Calculated properties

Pt(111)/Pca2_1-Hf0.5Zr0.5O2(111)/Pt(111) junction in short circuit, 6 cation planes thick, ordered alloy, fcc Pt strained to fit the film, abrupt single-domain model, polarization counted from cubic fluorite, with 1 O added for each outermost cation at its top interface, polarized away from the top interface, at the interface that the polarization points toward | r²SCAN+rVV10 (remark: not checked against measurements; an electrode reconstructed) | interfacial separation (outermost film cations to first electrode plane) 2.77 Å | buckling of the first electrode layer 0.33 Å | electrode Bader charge (half nearest the interface) -1.51 e/nm² | Bader atomic charge averaged over the film's outermost O atoms -1.22 e | maximum height of the film's O atoms above its outermost cation plane 0.85 Å
a shorted capacitor of wurtzite AlN (0001) between Ru(0001) electrodes, 8 cation planes thick, hcp Ru strained to fit the film, abrupt single-domain model, with 1/3 N removed for each outermost cation at its top interface, polarized toward the top interface, at the interface that the polarization points away from | r²SCAN+rVV10 (remark: not checked against measurements) | interfacial separation (outermost film cations to first electrode plane) 2.63 Å | buckling of the first electrode layer 0.07 Å | electrode Bader charge (half nearest the interface) 2.58 e/nm² | Bader atomic charge averaged over the film's outermost N atoms -2.10 e | maximum height of the film's N atoms above its outermost cation plane 0.53 Å
wurtzite-phase Al0.86B0.14N (0001) layer between two grounded N-terminated TaN (111) contacts, 8 cation planes thick, ordered alloy with zigzag chains of the rarer cation, rock-salt TaN strained to fit the film, single domain, at the interface that the polarization points toward | r²SCAN+rVV10 (remark: not checked against measurements; an electrode reconstructed; an interface reacted) | interfacial separation (outermost film cations to first electrode plane) 1.87 Å | buckling of the first electrode layer 0.13 Å | electrode Bader charge (half nearest the interface) -6.61 e/nm² | Bader atomic charge averaged over the film's outermost N atoms -2.34 e | maximum height of the film's N atoms above its outermost cation plane -0.52 Å
wurtzite Al0.67Sc0.33N(0001) film sandwiched between two Pt(111) electrodes under short-circuit boundary conditions, 8 cation planes thick, ordered alloy with zigzag chains of the rarer cation, fcc Pt strained to fit the film, single domain, with In in place of all the outermost cations at its top interface, polarized toward the top interface, at the interface that the polarization points toward | r²SCAN+rVV10 (remark: not checked against measurements) | interfacial separation (outermost film cations to first electrode plane) 2.47 Å | buckling of the first electrode layer 0.06 Å | electrode Bader charge (half nearest the interface) -3.47 e/nm² | Bader atomic charge averaged over the film's outermost N atoms -1.60 e | maximum height of the film's N atoms above its outermost cation plane -0.86 Å
orthorhombic (Pca2_1) Hf0.5Zr0.5O2(001) ferroelectric capacitor with Mo(110) electrodes at zero bias, 8 cation planes thick, ordered alloy, bcc Mo strained to fit the film, single domain, polarization counted from cubic fluorite, with Sn in place of all the outermost cations at its top interface, polarized toward the top interface, at the interface that the polarization points away from | r²SCAN+rVV10 (remark: not checked against measurements; an interface reacted) | interfacial separation (outermost film cations to first electrode plane) 2.79 Å | buckling of the first electrode layer 0.27 Å | electrode Bader charge (half nearest the interface) 3.10 e/nm² | Bader atomic charge averaged over the film's outermost O atoms -1.25 e | maximum height of the film's O atoms above its outermost cation plane 1.48 Å
a shorted capacitor of polar (Pca21) ZrO2 (001) between Ti-ended TiN(111) electrodes, 8 cation planes thick, rock-salt TiN strained to fit the film, abrupt single-domain model, polarization counted from cubic fluorite, with 1/2 O added for each outermost cation at its top interface, polarized away from the top interface, at the interface that the polarization points away from | r²SCAN+rVV10 (remark: not checked against measurements) | interfacial separation (outermost film cations to first electrode plane) 2.82 Å | buckling of the first electrode layer 0.14 Å | electrode Bader charge (half nearest the interface) 8.96 e/nm² | Bader atomic charge averaged over the film's outermost O atoms -1.41 e | maximum height of the film's O atoms above its outermost cation plane 1.65 Å
Hf0.5Zr0.5O2(100) thin-film capacitor (tetragonal P42/nmc phase, Ir(110) electrodes, short-circuited), 8 cation planes thick, ordered alloy, clamped to the polar phase's lattice, pseudocubic indices, fourfold axis in the plane along the polar phase's long axis, fcc Ir strained to fit the film, abrupt single-domain model, at the wider of its two interfaces | r²SCAN+rVV10 (remark: not checked against measurements; the film reconstructed here) | interfacial separation (outermost film cations to first electrode plane) 2.72 Å | buckling of the first electrode layer 0.32 Å | electrode Bader charge (half nearest the interface) -0.03 e/nm² | Bader atomic charge averaged over the film's outermost O atoms -1.18 e | maximum height of the film's O atoms above its outermost cation plane 0.99 Å
a shorted capacitor of tetragonal (P4mm) PbZr0.5Ti0.5O3 (001) between Cu(001) electrodes, 16 cation planes thick, ending in (Zr,Ti)O2 below and PbO above, ordered alloy, fcc Cu strained to fit the film, single domain, polarized away from the top interface, at the interface that the polarization points away from | r²SCAN+rVV10 (remark: not checked against measurements; an interface reacted) | interfacial separation (outermost film cations to first electrode plane) 2.51 Å | buckling of the first electrode layer 0.27 Å | electrode Bader charge (half nearest the interface) 2.85 e/nm² | Bader atomic charge averaged over the film's outermost O atoms -1.20 e | maximum height of the film's O atoms above its outermost cation plane 1.43 Å
wurtzite Al0.86B0.14N(0001) film sandwiched between two Cu(111) electrodes under short-circuit boundary conditions, t = 8 cation planes, ordered alloy with the scarcer cation in zigzag chains, fcc Cu with in-plane lattice set to the film's, abrupt interfaces, single ferroelectric domain, interface that P points away from | r²SCAN+rVV10 (remark: not checked against measurements; the electrode is strained by up to 6.1%) | interfacial separation (outermost film cations to first electrode plane) 2.42 Å | buckling of the first electrode layer 0.13 Å | electrode Bader charge (half nearest the interface) 3.44 e/nm² | Bader atomic charge averaged over the film's outermost N atoms -2.12 e | maximum height of the film's N atoms above its outermost cation plane 0.63 Å
shorted capacitor of tetragonal (P42/nmc) ZrO2 (100) between O-ended IrO2(100) electrodes, 8 cation planes thick, clamped to the polar phase's lattice, pseudocubic indices, fourfold axis in the plane along the polar phase's long axis, rutile IrO2 strained to fit the film, single domain, at the narrower of its two interfaces | r²SCAN+rVV10 (remark: not checked against measurements; the film reconstructed here) | interfacial separation (outermost film cations to first electrode plane) 1.67 Å | buckling of the first electrode layer 0.31 Å | electrode Bader charge (half nearest the interface) -1.28 e/nm² | Bader atomic charge averaged over the film's outermost O atoms -1.13 e | maximum height of the film's O atoms above its outermost cation plane 1.14 Å
ferroelectric Pca2_1 Hf0.5Zr0.5O2(001) film sandwiched between O-terminated IrO2(100) electrodes under short-circuit conditions, 8 cation planes thick, ordered alloy, rutile IrO2 strained to fit the film, abrupt single-domain model, polarization counted from cubic fluorite, with 1/2 O removed and 1/2 F added for each outermost cation at its top interface, polarized toward the top interface, at the interface that the polarization points toward | r²SCAN+rVV10 (remark: not checked against measurements; an electrode reconstructed; the film became distorted at an interface; the film reconstructed here) | interfacial separation (outermost film cations to first electrode plane) 1.39 Å | buckling of the first electrode layer 0.47 Å | electrode Bader charge (half nearest the interface) -3.88 e/nm² | Bader atomic charge averaged over the film's outermost F atoms -0.74 e | Bader atomic charge averaged over the film's outermost O atoms -1.16 e | maximum height of the film's F atoms above its outermost cation plane 1.22 Å
a shorted capacitor of polar (Pca21) Hf0.5Zr0.5O2 (001) between N-ended ZrN(111) electrodes, 8 cation planes thick, ordered alloy, rock-salt ZrN strained to fit the film, abrupt single-domain model, polarization counted from cubic fluorite, at the interface that the polarization points toward | r²SCAN+rVV10 (remark: not checked against measurements; the electrode is strained by up to 6.7%; an electrode reconstructed; the film reconstructed here) | interfacial separation (outermost film cations to first electrode plane) 2.45 Å | buckling of the first electrode layer 1.73 Å | electrode Bader charge (half nearest the interface) -1.77 e/nm² | Bader atomic charge averaged over the film's outermost O atoms -1.29 e | maximum height of the film's O atoms above its outermost cation plane 0.54 Å
orthorhombic (Pca2_1) HfO2(111) ferroelectric capacitor with Co(0001) electrodes at zero bias, 6 cation planes thick, hcp Co strained to fit the film, abrupt single-domain model, polarization counted from cubic fluorite, at the interface that the polarization points toward | r²SCAN+rVV10 (remark: not checked against measurements; an electrode reconstructed) | interfacial separation (outermost film cations to first electrode plane) 2.68 Å | buckling of the first electrode layer 0.39 Å | electrode Bader charge (half nearest the interface) -0.53 e/nm² | mean magnetic moment in the electrode's first plane 1.78 μB | Bader atomic charge averaged over the film's outermost O atoms -1.30 e | maximum height of the film's O atoms above its outermost cation plane 0.91 Å
orthorhombic (Pca2_1) ZrO2(001) ferroelectric capacitor with Mo(110) electrodes at zero bias, 8 cation planes thick, bcc Mo strained to fit the film, abrupt single-domain model, polarization counted from cubic fluorite, with 1 O added for each outermost cation at its top interface, polarized away from the top interface, at the interface that the polarization points toward | r²SCAN+rVV10 (remark: not checked against measurements; the film reconstructed here) | interfacial separation (outermost film cations to first electrode plane) 2.56 Å | buckling of the first electrode layer 0.39 Å | electrode Bader charge (half nearest the interface) 0.54 e/nm² | Bader atomic charge averaged over the film's outermost O atoms -1.26 e | maximum height of the film's O atoms above its outermost cation plane 1.27 Å
orthorhombic (Pca2_1) Hf0.5Zr0.5O2(111) ferroelectric capacitor with Ru(0001) electrodes at zero bias, 6 cation planes thick, ordered alloy, hcp Ru strained to fit the film, abrupt single-domain model, polarization counted from cubic fluorite, with Al in place of the metal of the electrode's first plane at its top interface, polarized toward the top interface, at the interface that the polarization points toward | r²SCAN+rVV10 (remark: not checked against measurements) | interfacial separation (outermost film cations to first electrode plane) 2.80 Å | buckling of the first electrode layer 0.32 Å | electrode Bader charge (half nearest the interface) 1.98 e/nm² | Bader atomic charge averaged over the film's outermost O atoms -1.47 e | maximum height of the film's O atoms above its outermost cation plane 0.97 Å